When a vanadium-for-zirconium substitution in a sheet of zirconium disulfide (x_V = 6.25%) is calculated with HISS (remark: doubtful), the valence band maximum below the vacuum level is 7.5 eV.
When a (001)-oriented MgZnS2 surface (space group Pnma, #62) (d_slab = 6.9 Å) is calculated with hybrid DFT (HSE06), the valence band maximum below the vacuum level is 6.8 eV.
When the (100) surface of InGaBSb3 (space group Imm2) (4.1 Å film) is calculated with DFT (r2SCAN), the valence band maximum below the vacuum level is 4.5 eV.
We ran MS2 on the (110) surface of Ag2PbBr4 (space group C2/m) (12.7 Å film) and found that its valence band maximum below the vacuum level is 6.2 eV.
When a (110)-oriented Al2PAs surface (space group I-42d, #122) (d_slab = 5.9 Å) is calculated with hybrid DFT (HSE06), the valence band maximum below the vacuum level is 5.9 eV.
When a 2D sheet of Ga4TeSeS2 is calculated with DFT (PBEsol) (remark: doubtful), the valence band maximum below the vacuum level is 5.6 eV.
We ran hybrid DFT (HSE06) on the (110) surface of FeF2 (space group C2/m) (3.7 Å film) (remark: not the ground state) and found that its valence band maximum below the vacuum level is 5.4 eV.
When a 2D sheet of In2Ga2S3Se is calculated with DFT-LDA (remark: doubtful), the valence band maximum below the vacuum level is 6.4 eV.
We ran optB86b-vdW on a (010)-oriented BaMg2S3 surface (space group Immm, #71) (d_slab = 12.9 Å) and found that its valence band maximum below the vacuum level is 4.9 eV.
We ran optPBE-vdW on a (010)-oriented InGa2As2Sb surface (space group Cm, #8) (d_slab = 4.2 Å) and found that its valence band maximum below the vacuum level is 5.2 eV.
We ran rVV10 on a 2D sheet of WMoSSe3 (space group Pmc2_1, #26) (2-layer slab) (remark: doubtful) and found that its valence band maximum below the vacuum level is 5.5 eV.
We ran HISS on a 2D sheet of hafnium tungstate (space group P-3m1, #164) (3-layer slab) and found that its valence band maximum below the vacuum level is 10.9 eV.
When a (010)-oriented SrAuSbSe3 surface (space group P2_1/m, #11) (d_slab = 8.0 Å) is calculated with DFT (PBEsol), the valence band maximum below the vacuum level is 5.0 eV.
We ran DFT (PBEsol) on a (010)-oriented GdO2 surface (space group C2/m, #12) (d_slab = 5.8 Å) and found that its valence band maximum below the vacuum level is 3.7 eV.
When a (010)-oriented MgHgZnTe3 surface (space group Cm, #8) (d_slab = 6.7 Å) is calculated with BEEF-vdW, the valence band maximum below the vacuum level is 5.5 eV.
We ran DFT-LDA on a (100)-oriented Al2TeSe4 surface (space group I4/m, #87) (d_slab = 11.2 Å) and found that its valence band maximum below the vacuum level is 5.8 eV.
We ran TPSS on a 2D sheet of SnFBr (space group P2_1/m, #11) (1 ML) (remark: doubtful: the cells may differ in a second way, such as a distortion that only some of them made, so their differences needn't come from the stated change) and found that its valence band maximum below the vacuum level is 5.9 eV.
When a 2D sheet of LaHBr2 (space group P6_3/mmc, #194) (3-layer slab) is calculated with EV93, the valence band maximum below the vacuum level is 6.9 eV.
We ran hybrid DFT (HSE06) on a (010)-oriented TiWO5 surface (space group Cm, #8) (d_slab = 5.7 Å) and found that its valence band maximum below the vacuum level is 7.9 eV.
When the (10-11) surface of Ce2N2Se (space group P-3m1) (9.1 Å film) is calculated with hybrid DFT (HSE06), the valence band maximum below the vacuum level is 2.8 eV.
We ran DFT-LDA on a (001)-oriented monoclinic germanium dioxide surface (d_slab = 4.4 Å) and found that its valence band maximum below the vacuum level is 7.3 eV.
We ran DFT-LDA on a (100)-oriented KCdAs surface (space group P4/nmm, #129) (d_slab = 11.3 Å) and found that its valence band maximum below the vacuum level is 3.6 eV.
We ran HSE12s+SOC on a (010)-oriented Cu2HgSiS3Se surface (space group Cm, #8) (d_slab = 7.8 Å) and found that its valence band maximum below the vacuum level is 6.6 eV.
When Br substituting for O (site 1 of 3) in a sheet of AsO2 (1 in 16) is calculated with DFT (PBEsol) (remark: doubtful), the valence band maximum below the vacuum level is 6.3 eV.